{"compound": "ordered ScHf0.5Zr0.5As2", "space_group": "P2/m", "method": "r2SCAN", "colour CIELAB (L*)": 67, "colour CIELAB (a*)": -1, "colour CIELAB (b*)": -4, "colour CIELAB (C*)": 4}